DFT results

When intermetallic Au₃In₂Sn (C2/m, #12) is calculated with PET-OMAD-S (machine-learned potential), the formation enthalpy is -0.10 eV per atom.
Measurements on Al0.4Ga0.6Sb (alloy, F-43m) find a band gap of 1.16 eV (300 K, cast ingot, p-type 8.6e17 to 2.8e18 cm-3, optical). When Ga3Al2Sb5 (R3m) is calculated with PBEsol, the calculated minimum direct energy gap is 0.329 eV.
We ran PBE on CuIn (R-3m) and found that its average DOS within approximately ±0.2 eV of the Fermi level is 0.402 states/eV per atom.
We ran r2SCAN+rVV10 on intermetallic Ni₃Sn₂Bi₂ (Cm, #8) (under uniaxial strain of +2% in the [100] direction) and found that its calculated electronic band gap is 0.00 eV.
We ran HSE06 on GeSi₂ (C2/m, #12) and found that its calculated minimum direct energy gap is 1.729 eV.
When PbSnSbF (Amm2, #38) is calculated with SCAN (remark: doubtful: it includes the strain energy of another functional's geometry), the formation enthalpy is -0.62 eV per atom.
We ran revPBE on PbCdS₂O₆ (Pm, #6) (under biaxial strain of +1.5% in the (001) plane, other dimensions fixed) and found that its directionally averaged hole effective mass (harmonic mean) is 1.562 mₑ.
When intermetallic NbCu (Pm3̄m, #221) is calculated with PBEsol, the calculated electronic band gap is 0.00 eV.
We ran PBEsol on La4B2N5 (C2/m) (-0.8% uniaxial strain along [100]) and found that its average DOS within approximately ±0.4 eV of the Fermi level is 0.142 states/eV per atom, its strain energy E_s is 0.674 meV/atom and its uniaxial stress (tension positive) is -1.831 GPa.
We ran PBE on C₃Si₂ (R3m, #160) and found that its calculated electronic band gap is 0.00 eV.
When Bi8S9 (R-3m) is calculated with rVV10, the calculated electronic band gap is 0.00 eV.
When intermetallic CaHfCd₂Sn₄ (P4/mmm, #123) is calculated with rev-vdW-DF2, the formation enthalpy is -0.18 eV per atom.
When Cd₂AsCl (R3̄m, #166) is calculated with r²SCAN (remark: doubtful: it includes the strain energy of another functional's geometry), the formation enthalpy is -0.49 eV per atom.
We ran PBEsol on HfMoO5 (Pm) (+0.75% biaxial strain in the (001) plane) and found that its calculated minimum direct energy gap is 0.767 eV.
We ran MEAM (force field) on Co2Ni2Al3 (R-3m) and found that its volume per atom is 12.9 Å3/atom.
When zinc-blende copper(I) chloride (+2% axial strain along [001] at fixed cross-section) is calculated with PBE+D4, the lowest optical phonon frequency at Γ (imaginary shown as negative) is 135.3 cm⁻¹.
When CdVN₂ (cadmium vanadium nitride) (R3̄m, #166) is calculated with MACE-MPA-0 (machine-learned potential), the bulk modulus is 174 GPa.
We ran r2SCAN+rVV10 on SrBaRu₂O₆ (strontium barium ruthenium oxide) (I4̄2m, #121) (remark: doubtful: it includes the strain energy of another functional's geometry) and found that its formation enthalpy is -2.08 eV per atom.
When MgCdSn₂O₆ (magnesium cadmium tin oxide) (R3, #146) (under uniaxial strain of -1% in the [11̄00] direction) is calculated with PBEsol, the average electron effective mass is 0.23 mₑ.
We ran rigid-ion Morse (force field) on Al₄SnO₈ (aluminum tin oxide) (C2/m, #12) and found that its bulk modulus is 187 GPa.
We ran RPBE on Ta₃SbSe₁₀ (Pmm2, #25) and found that its volume per atom is 33.0 Å3/atom.
When gadolinium oxide (P6/mmm, #191) is calculated with PBEsol, the highest spin moment of any atom is 6.784 μ_B and the energy relative to the P3̄m1 phase is 192.9 meV/atom.
We ran r²SCAN on L10 NiCu (under biaxial strain of -1.6% in the (001) plane) (remark: without LO-TO splitting) and found that its highest Γ-point phonon frequency is 288 cm⁻¹.
We ran r²SCAN on VSnSe₄ (vanadium tin selenide) (P2/m, #10) and found that its average DOS within approximately ±0.4 eV of the Fermi level is 0.474 states/eV per atom and its highest spin moment of any atom is 1.379 μ_B.
We ran BLYP on intermetallic TiMo₅ (P2/m, #10) and found that its volume per atom is 16.3 Å3/atom.
When Cu₂CdSiSe₄ (I4̄, #82) (under biaxial strain of -1.2% in the (001) plane) is calculated with PBEsol, the average electron effective mass is 0.06 mₑ.
When B₂Al₃P₂As₃ (Imm2, #44) is calculated with PBEsol, the lowest optical phonon frequency at Γ (imaginary shown as negative) is 64.60 cm⁻¹.
We ran r2SCAN+D3(BJ) on Hf₂Mo₂S₃Te₅ (Pm, #6) and found that its ρ_calc is 7.061 g/cm³, its average nearest-neighbor distance is 2.603 Å, its a-axis lattice constant is 6.068 Å, its lattice constant b is 3.546 Å, its unit cell dimension c is 14.04 Å and its ∠(a, c) of the conventional cell is 92.55 degrees.
When FeAs (F-43m) is calculated with PET-OMat-S (machine-learned potential) (remark: without LO-TO splitting), the highest Γ-point phonon frequency is 311 cm⁻¹.
We ran PBE on a sheet of GaHO2 and found that its electron affinity (EA) is 3.16 eV.
When Tl₂Te₅ (thallium telluride) (I4/m, #87) (under biaxial strain of +1.6% in the (110) plane) is calculated with PET-OMat-S+D3(BJ) (machine-learned potential), the volume per atom is 34.5 Å3/atom.
When tantalum disilicide (I4/mmm, #139) (using the WSi₂ cell parameters) is calculated with optB88-vdW, the average DOS within approximately ±0.2 eV of the Fermi level is 0.275 states/eV per atom.